DFT results

crystal, symmetry, system, method, result
MgLa₂Ni₃Sb₄ (magnesium lanthanum nickel antimonide), P-4m2, "neutral v_Sb (site 1 of 3), 30-atom supercell", DFT (PBEsol), DOS near E_F (about ±0.4 eV) 0.417 states/eV per atom
MgLaCu₂Si₂ (magnesium lanthanum copper silicide), C2/m, "Au_Cu, 1 out of 8", r2SCAN+SOC, DOS near E_F (about ±0.4 eV) 0.339 states/eV per atom
PtPdF5, C2/c, -, vdW-DF3-opt1, DOS near E_F (about ±0.4 eV) 0.466 states/eV per atom
Cu₉Sn₂Sb (copper tin antimonide), C2/m, "Zn_Cu (site 1 of 4), 1 out of 36", r2SCAN meta-GGA, DOS near E_F (about ±0.4 eV) 0.272 states/eV per atom
Cu₃In₂ intermetallic, P-3m1, -, HSE03, DOS near E_F (about ±0.4 eV) 0.199 states/eV per atom
Y₂IrRh intermetallic, P4/mmm, -, r2SCAN meta-GGA, DOS near E_F (about ±0.4 eV) 0.406 states/eV per atom
PtSe2, Pa-3, -, DFT (PBEsol), DOS near E_F (about ±0.4 eV) 0.590 states/eV per atom; G_VRH 38.08 GPa; polycrystalline Young's modulus (Hill) 104.1 GPa; C11 180.7 GPa; C12 104.1 GPa; C44 37.95 GPa
Sn4Ge3C, Cm, -, DFT-LDA, DOS near E_F (about ±0.4 eV) 0.131 states/eV per atom
WIrO₄ (tungsten iridium oxide), Cmmm, -, optB88-vdW, DOS near E_F (about ±0.4 eV) 0.304 states/eV per atom
STe₃Ti₂, Pm, -, HSE06+D3(BJ), DOS near E_F (about ±0.4 eV) 0.267 states/eV per atom
Pt₅Sn intermetallic, Cmmm, "neutral v_Pt (site 2 of 3), 36-atom supercell", DFT (PBEsol), DOS near E_F (about ±0.4 eV) 0.775 states/eV per atom
Pd₅Au₂Zn₂ intermetallic, C2/m, "neutral v_Pd (next to 2 Au, 6 Pd and 4 Zn), 36-atom supercell", HSE06 hybrid DFT, DOS near E_F (about ±0.4 eV) 0.288 states/eV per atom
Mg3RhZn8, R3m, "Sn substituting for Zn (site 3 of 4), 3.12% Sn", r2SCAN meta-GGA, DOS near E_F (about ±0.4 eV) 0.237 states/eV per atom
Mn4PSb2As, Pm, -, HSE06 hybrid DFT, DOS near E_F (about ±0.4 eV) 0.425 states/eV per atom; spin polarisation near the Fermi level -17.59 %; maximum local spin moment 3.511 μ_B
Ag₂ZnF₅ (silver zinc fluoride), Cmcm, -, r2SCAN+D3(BJ), DOS near E_F (about ±0.4 eV) 0.443 states/eV per atom
Ba2Pd4AuSb3, P-4m2, "neutral Pd vacancy (site 1 of 3), 30-atom cell", vdW-DF2, DOS near E_F (about ±0.4 eV) 0.514 states/eV per atom